compound; system; theory; remark; result
reaction Ru(C2H5)Cp(CO)2* → RuCp(CO)2* + C2H5* on Ru(10-15) precovered with 11.8 H per nm²; 1.69 nm² cell; harmonic transition-state theory on RPBE//rev-vdW-DF2; may be too fast, as any rise to the separated fragments isn't counted; log10 of the reaction probability per collision from the gas (300 °C, if the layer doesn't block it) -17.0
bixbyite scandium(III) oxide; O vacancy defect complexed with Mg substituting for Sc (Vac_O–Mg_Sc), in its lowest form at each charge; DD-r²SCAN; "the supercell may bias an open shell's anisotropy; not checked against measurements"; "slope of the formation energy with tensile biaxial strain in the (001) plane (charge 0, minimum over orientations) 13 meV/%; slope of the formation energy with tensile biaxial strain in the (001) plane (charge 0, maximum over orientations) 29 meV/%; slope of the formation energy with tensile strain under uniaxial stress along [110] (charge 0, minimum over orientations) -8 meV/%; slope of the formation energy with tensile strain under uniaxial stress along [110] (charge 0, maximum over orientations) 24 meV/%"